the gas-phase dissociative ionization e⁻ + Pt(CO)3(SMe2) → Pt(CO)2(SMe2)⁺ + CO + 2 e⁻ / r2SCAN-D4//ωB97X-D3(BJ) (remark: not checked against measurements) / 0 K thermochemical threshold energy 8.32 eV
gas-phase dissociative ionization e⁻ + NbF5(NMe3) → NbF4(NMe3)⁺ + F + 2 e⁻ / B2GP-PLYP-D3(BJ)//ωB97X-D3(BJ) (remark: not checked against measurements) / 0 K thermochemical threshold energy 12.18 eV
gas-phase dissociative electron attachment e⁻ + LaCl2(NEt2) → LaCl(NEt2)⁻ (rearranged) + Cl / B2GP-PLYP-D3(BJ)//ωB97X-D3(BJ) (remark: not checked against measurements) / 0 K thermochemical threshold energy 4.51 eV
gas-phase dissociative ionization e⁻ + AlMe2(OSiMe3) → AlMe(OSiMe3)⁺ (rearranged) + CH3 + 2 e⁻ / CCSD(T)//ωB97X-D3(BJ) (remark: not checked against measurements) / 0 K thermochemical threshold energy 9.79 eV
the gas-phase ion-pair formation e⁻ + B(NH2)(NHtBu)2 → B(NH2)(NHtBu)⁺ + NHtBu⁻ + e⁻ / B2GP-PLYP-D3(BJ)//ωB97X-D3(BJ) (remark: not checked against measurements) / 0 K thermochemical threshold energy 9.40 eV
the gas-phase ion-pair formation e⁻ + SiF3(hmds) → SiF3⁻ + hmds⁺ (rearranged) + e⁻, hmds: bis(trimethylsilyl)amido / r2SCAN-D4//ωB97X-D3(BJ) (remark: not checked against measurements) / 0 K thermochemical threshold energy 8.65 eV
gas-phase dissociative electron attachment e⁻ + AlCl2(hmds) → AlCl(hmds)⁻ + Cl, hmds: bis(trimethylsilyl)amido / PBE0-D3(BJ)//ωB97X-D3(BJ) (remark: not checked against measurements) / 0 K thermochemical threshold energy 3.29 eV
gas-phase dissociative electron attachment e⁻ + WOCl₄(py) → WOCl₃(py)⁻ + Cl, py: pyridine / B2GP-PLYP-D3(BJ)//ωB97X-D3(BJ) (remark: not checked against measurements) / 0 K thermochemical threshold energy 0.65 eV
gas-phase dissociative electron attachment e⁻ + ScEt3 → ScEt2⁻ + C2H5 / PBE0-D3(BJ)//ωB97X-D3(BJ) (remark: not checked against measurements) / 0 K thermochemical threshold energy 2.10 eV
gas-phase dissociative electron attachment e⁻ + SbCl2(OtBu) → SbCl(OtBu)⁻ + Cl / r2SCAN-D4//ωB97X-D3(BJ) (remark: not checked against measurements) / 0 K thermochemical threshold energy 2.09 eV
gas-phase dissociative electron attachment e⁻ + Ti(tBu)(OMe)3 → Ti(tBu)(OMe)2⁻ (rearranged) + OCH3 / r2SCAN-D4//ωB97X-D3(BJ) (remark: not checked against measurements; a ground state's spin is unsure) / 0 K thermochemical threshold energy 4.27 eV
gas-phase dissociative electron attachment e⁻ + PMe2(tBu) → PMe(tBu)⁻ + CH3 / r2SCAN-D4//ωB97X-D3(BJ) (remark: not checked against measurements) / 0 K thermochemical threshold energy 2.13 eV